Simulation summary

Task: estimate the r²SCAN+rVV10 result for NaBiTe<sub>2</sub> [#227].
Answer: volume 32.1 Å³ per atom